1. HCOOH* dissociation to HCOO* and H* on the Mo(110) surface with 2.3 preadsorbed EtCp ligands per nm², 1.75 nm² surface supercell: RPBE//rev-vdW-DF2 (remark: any barrier to entering the layer is left out) E_a,app (from the gas-phase reactant) 0.01 eV